DFT-r2SCAN predicts that Pb7S3SeTe3 (space group R3m, #160) ((10-10)-plane biaxial strain: -1.5%) has a volume of 29.9 A^3/atom.

DFT-PBEsol predicts that RuAu7 (space group Fm-3m, #225) has a density of electronic states g(E) within roughly 0.2 eV on either side of the Fermi level of 0.861 states/eV per atom.